DFT results

OFR2 gives Ge3Sn (R3m) a density of states within about 0.2 eV of the Fermi level of 0.049 states/eV per atom.

r2SCAN meta-GGA gives Ti2CoAl3 (R-3m) (at a pressure of 8 GPa) a density of states within about 0.2 eV of the Fermi level of 0.806 states/eV per atom.

r2SCAN meta-GGA predicts that ZrNbAlC (P63mc) has a density of states within about 0.2 eV of the Fermi level of 0.325 states/eV per atom.

r2SCAN meta-GGA gives HfTiTa4 (F-43m) a density of states within about 0.2 eV of the Fermi level of 2.267 states/eV per atom, a Drude plasma energy (mean over directions) of 4.038 eV and a resistivity times mean free path, ρλ (mean over directions) of 7.331 10⁻¹⁶ Ω m².

r2SCAN meta-GGA predicts that TaMoRuPt (Ama2) has a density of states within about 0.2 eV of the Fermi level of 0.870 states/eV per atom.

DFT-LDA gives 1T-NbTe2 ([1-100] axis strained by -1.5%, remaining dimensions unchanged) a density of states within about 0.2 eV of the Fermi level of 0.682 states/eV per atom and a mean Fermi velocity of 4.339 10⁵ m/s.

AM05 gives GeSi2C2Sn (I-4m2) a density of states within about 0.2 eV of the Fermi level of 0.223 states/eV per atom.

r²SCAN+D3(BJ) predicts that Ca2IrNi (R3m) has a density of states within about 0.2 eV of the Fermi level of 0.904 states/eV per atom, a mean Fermi velocity of 2.658 10⁵ m/s, a spin polarisation near the Fermi level of -51.28 % and a largest spin moment on one atom of 0.240 μB.

LDA (VWN) predicts that AuIn2Ag2Sb (R-3m) has a density of states within about 0.2 eV of the Fermi level of 0.352 states/eV per atom.

DFT (PBEsol) gives Ca2YZn3 (P4/mmm) a density of states within about 0.2 eV of the Fermi level of 0.726 states/eV per atom, a shear modulus (Hill average) of 26.29 GPa, a Young's modulus (Hill average) of 65.93 GPa, an elastic constant C11 of 64.72 GPa, an elastic constant C12 of 36.99 GPa and an elastic constant C13 of 32.85 GPa.

DFT (PBEsol) gives Y3Zn2Ga (P-3m1) a density of states within about 0.2 eV of the Fermi level of 0.918 states/eV per atom, a shear modulus (Hill average) of 39.12 GPa, a Young's modulus (Hill average) of 98.83 GPa, an elastic constant C11 of 133.0 GPa, an elastic constant C12 of 43.86 GPa and an elastic constant C13 of 32.81 GPa.

TPSS predicts that ZrNb2W3 (P4/mmm) has a density of states within about 0.2 eV of the Fermi level of 1.001 states/eV per atom.